RuAg [Cmmm, no. 65] (under 9 GPa pressure) was studied in AM05, where its near-Fermi-level density of states (DOS, window half-width ≈ 0.2 eV) equals 1.392 states/eV per atom, its Fermi velocity averaged over the Fermi surface equals 3.549 10⁵ m/s and its maximum site-projected spin moment equals 0.000 μ_B.

LaAl2BO6 [R32, no. 155] was studied in SevenNet-l3i5 (machine-learned potential), where its formation energy from the elements equals -2.59 eV per atom.